* amorphous SiO2 with 4.1 OH per nm², reaction O-H* + Ru(chd)(CO)3 → O-Ru(CO)3(chd·H)* (Ru(chd)(CO)3 = tricarbonyl(1,3-cyclohexadiene)ruthenium) at a full inhibitor layer of bis(dimethylamino)dimethylsilane (bound by SiMe2(NMe2)2 + H* → SiC4H12N* + C2H7N; 2.1 per nm²), 1.45 nm² cell, gas at 10 Pa: transition-state theory on HSE06-D3(BJ)//r2SCAN+rVV10 (remark: not checked against measurements; from a constrained structure, not a true saddle; one patch of a glass that a learned potential made; the final products' energy is unknown; the slab has a lower form; with estimated vibrations) log₁₀ of the net reaction rate per surface site (s⁻¹) at 150 °C, side reactions ignored -50.0, log₁₀ of the net reaction rate per surface site (s⁻¹) at 250 °C, side reactions ignored -40.8, log₁₀ of the net reaction rate per surface site (s⁻¹) at 350 °C, side reactions ignored -34.5